Simulation summary

Si migration along the Σ9 (221)[1-10] symmetrical tilt grain boundary in fcc Ir
functional: PBEsol
remark: the same calculation in r2SCAN missed its lab check
energy penalty for substitutional occupancy by Si relative to its most stable state there: 0.01 eV
energy difference between the substitutional Si–vacancy pair on Ir sites and the most stable state of Si there: 1.32 eV
energy penalty for Si as an interstitial or interstitialcy relative to its most stable state there: 0.00 eV

Si diffusion along the coincidence interface of Rh(111) with Ti-terminated TiN(111), matched at 16:13 surface cells, rotated by 13.9°, TiN strained by -0.4% and -0.4%
functional: r2SCAN
remark: this method missed its lab check; an idealized interface
energy penalty for substitutional occupancy by Si relative to its most stable state there: 0.00 eV
energy difference between the substitutional Si–vacancy pair on Rh sites and the most stable state of Si there: 1.27 eV

grain-boundary diffusion of Si in the bcc W Σ13 (510)[001] symmetric tilt boundary
functional: r2SCAN
remark: this method missed its lab check
energy penalty for substitutional occupancy by Si relative to its most stable state there: 0.58 eV
energy difference between the substitutional Si–vacancy pair on W sites and the most stable state of Si there: 1.60 eV
energy penalty for Si as an interstitial or interstitialcy relative to its most stable state there: 0.00 eV